Task: estimate the HSE06 result for monoclinic Co₈Cr₃Fe (space group #8).
Answer: calculated band gap 0.00 eV